DFT results

- AuPS4 (P-1), free carriers (electrons): HSE06 + SOC thermoelectric power (TEP) at 600 K with doping of 1e+18 per cubic centimetre -627 μV K⁻¹, thermoelectric power (TEP) at 600 K with doping of 1e+19 per cubic centimetre -429 μV K⁻¹, thermoelectric power (TEP) at 600 K with doping of 1e+20 per cubic centimetre -240 μV K⁻¹, thermoelectric power (TEP) at 600 K with doping of 1e+21 per cubic centimetre -90 μV K⁻¹